Computed values

According to transition-state theory on optB88-vdW//r2SCAN+rVV10 (no better than guessing on published processes), the initial uptake of tetrakis(dimethylamido)hafnium after the inhibitor butanethiol (100 Pa; a full layer wherever it stays) on Si0.5Ge0.5(100)-(2×1), with one H on each dimer atom versus amorphous HfO2 with 6.7 OH per nm² (P_prec = 10 Pa) (remark: r2SCAN+rVV10 missed its lab check on sticking probabilities; first steps on ideal surfaces, not a film's selectivity; one patch of a glass that a learned potential made; the limits are for a further step that takes 1 s or no time; this approach missed its lab check on selectivity; uptake on H-terminated SiGe may be too low; uptake on HfO2 may be too low) has a lower bound on log₁₀ of the uptake rate on H-passivated SiGe relative to that on HfO2 (T = 150 °C) of -0.7, a lower bound on log₁₀ of the uptake rate on H-passivated SiGe relative to that on HfO2 (T = 250 °C) of -1.8, a lower bound on log₁₀ of the uptake rate on H-passivated SiGe relative to that on HfO2 (T = 350 °C) of -2.5, an upper limit at 150 °C of the common logarithm of the rate of uptake on SiGe with H termination normalised to that on HfO2 of 2.6, an upper limit at 250 °C of the common logarithm of the rate of uptake on SiGe with H termination normalised to that on HfO2 of 3.1 and an upper limit at 350 °C of the common logarithm of the rate of uptake on SiGe with H termination normalised to that on HfO2 of 3.4.